DFT results

Task: estimate the DFT-r2SCAN result for W incorporated on the Si sublattice where Si-terminated CoSi2(111) meets N-terminated WC-type TaN(0001) in a coincidence lattice (1 solute per 0.86 nm², 7:12 surface unit cell match, twist angle 10.9°, TaN strain -2.2% and -2.2%) (remark: not checked against measurements; an idealized interface, with no sites tried inside the TaN; a lower structure may exist; the clean interface may be only metastable).
Answer: solute segregation energy to the energetically preferred site from a substitutional site in bulk CoSi2 (negative if bound) -0.84 eV